Task: estimate the HISS result for ZrCoNiSi2 (space group I-4m2) (+1% uniaxial strain along [001]).
Answer: calculated bandgap 0.00 eV

Task: estimate the HSEsol result for MoGe (space group Pm-3m).
Answer: calculated bandgap 0.00 eV

Task: estimate the rev-vdW-DF2 result for Pd3Rb2Se4 (space group Fmmm).
Answer: calculated bandgap 0.64 eV

Task: estimate the B1WC result for CsNaPo (space group P4/nmm).
Answer: calculated bandgap 2.16 eV

Task: estimate the DFT-PBEsol result for Al2MgSr (space group R3m).
Answer: calculated bandgap 0.00 eV

Task: estimate the M06 result for Li2HgBr4 (space group I-42m).
Answer: calculated bandgap 4.31 eV

Q: What does DFT-PBEsol give for BiCsKS4Sc (space group P2/m)?
A: The calculated bandgap is 1.77 eV.

Task: estimate the DFT-HSE06 result for Na2S4SiZn (space group I-4).
Answer: calculated bandgap 4.45 eV

Q: What does B1WC give for cadmium monosulfide (space group P3121)?
A: The calculated bandgap is 1.55 eV.
Measurements on CdS (phase not stated) find a band gap of 2.4 eV (bulk crystal).

Task: estimate the DFT-HSE06 result for GaLiSSe (space group I212121) (-2% biaxial strain in the (010) plane).
Answer: calculated bandgap 3.72 eV

Task: estimate the DFT-PBEsol result for SbGa3Se4Te2 (space group Cm).
Answer: calculated bandgap 0.55 eV

Q: What does vdW-DF-cx give for Ba2FN (space group R-3m)?
A: The calculated bandgap is 0.98 eV.